crystal, system, functional, remark, result
cuprite (Cu2O), "Mg_Cu center, most stable geometry for each charge state", DFT-HSE06, the supercell may bias an open shell's anisotropy; not checked against measurements, "slope of the formation energy with tensile biaxial strain in the (001) plane (charge 0, minimum over orientations) -6 meV/%; slope of the formation energy with tensile biaxial strain in the (001) plane (charge 0, maximum over orientations) 63 meV/%; slope of the formation energy with tensile strain under uniaxial stress along [110] (charge 0, minimum over orientations) -9 meV/%; slope of the formation energy with tensile strain under uniaxial stress along [110] (charge 0, maximum over orientations) 26 meV/%"
monoclinic HfO2, "N_i center, charge state +1, C1 symmetry", RPBE at r2SCAN's lattice, -, bond length N-O (the shortest at the defect) 1.476 Å